Computed values

1. adjacent Nb_W–C_S complex in free-standing monolayer 2H-WS2: r2SCAN+rVV10 (remark: not checked against measurements) formation energy when neutral (from bcc Nb, graphite, bcc W and α-S) 3.21 eV
2. an adatom of Zr on free-standing monolayer h-BN: r2SCAN+rVV10 (remark: not checked against measurements) formation energy when neutral (from hcp Zr) 4.93 eV
3. Ni_ad on free-standing puckered single-layer GeSe: HSE06 (remark: the same atoms are lower as another defect; a hybrid suits the metal reservoir poorly; not checked against measurements) formation energy when neutral (from fcc Ni) 1.08 eV
4. an adatom of Cl on free-standing monolayer MoS2 (2H) under 4% biaxial tension: rev-vdW-DF2 (remark: not checked against measurements) formation energy when neutral (from Cl2 gas) 0.40 eV
5. single I atom adsorbed on a suspended 2H-MoTe2 monolayer: rev-vdW-DF2 (remark: not checked against measurements) formation energy when neutral (from solid I) 0.54 eV
6. Si_W–V_Se complex in free-standing monolayer 2H-WSe2: r2SCAN+rVV10 (remark: not checked against measurements) formation energy when neutral (from diamond-structure Si, bcc W and solid Se) 4.93 eV
7. K_ad on free-standing ML GaSe: HSE06 (remark: depends on the cell's size; not checked against measurements) formation energy when neutral (from bcc K) -0.11 eV
8. vanadium on Mo's site beside O on Se's site in free-standing monolayer 2H-MoSe2: HSE06 (remark: a hybrid suits the metal reservoir poorly; not checked against measurements) formation energy when neutral (from bcc V, O2 gas, bcc Mo and solid Se) -1.22 eV